Calculated properties

crystal, space group, system, functional, result, measured
monoclinic bismuth(III) oxide, -, "biaxial ε∥ = +3%, (010) plane", AM05, "calculated direct gap Eg,dir 2.510 eV", "unstrained Bi2O3 (β, tetragonal, P-421c): band gap = 2.58 eV"
Hg₂ZnS₃, P3m1, using the Cd₂ZnS₃ cell parameters, DFT (PBE), mean nearest-neighbour (NN) spacing 2.452 Å; mean Hg-site bond distance (CN = 4) 2.551 Å, -